Simulation summary

DFT (PBE) predicts that a neutral N interstitial in fcc Ir (Fm-3m) (27-atom cell, from the pure elements) (remark: doubtful) has an E_f of 3.79 eV. revPBE gives a neutral missing In atom (V_In) (next to 6 As, 1 Ga and 1 In) in GaIn5As6 (Amm2, #38) (24-atom supercell, elemental reference states) (remark: doubtful: it includes the strain energy of another functional's geometry) an E_f of 0.41 eV.